Computed values

Formula, System, Functional, Remark, Result
amorphous HfO2 with 6.7 OH per nm², "reaction O-H* + GaMe3 → O-GaMe2* + CH4 (GaMe3 = trimethylgallium) at a full inhibitor layer of aniline (bound by aniline + OH* → C6H6N* + H2O; 4.2 per nm²), 1.19 nm² cell", ωB97M-V//r2SCAN+rVV10, not checked against measurements; one patch of a glass that a learned potential made, "transition-state energy referenced to the reactants at infinite separation 0.70 eV; activation energy from the adsorbed state 1.33 eV; change in transition-state energy due to the inhibitor (inhibited − uninhibited, most favorable site on each) 1.08 eV; ΔE_rxn (separated reactants → adsorbed products) -1.36 eV; energy of the separated products relative to the separated reactants -1.20 eV"
pristine Ru(0001), "reaction HfCp2Me2 → C12H15Hf* + H* (by C-H scission; HfCp2Me2 = bis(cyclopentadienyl)dimethylhafnium) at a full inhibitor layer of acetylacetone (enol) (bound by Hacac → C5H7O2* + ½ H2; 2.5 per nm²), 1.57 nm² cell", r2SCAN+rVV10, "not checked against measurements; the inhibitors move aside, over an unknown barrier", "transition-state energy referenced to the reactants at infinite separation 0.72 eV; activation energy from the adsorbed state 1.66 eV; change in transition-state energy due to the inhibitor (inhibited − uninhibited, most favorable site on each) 2.11 eV; ΔE_rxn (separated reactants → adsorbed products) 0.10 eV"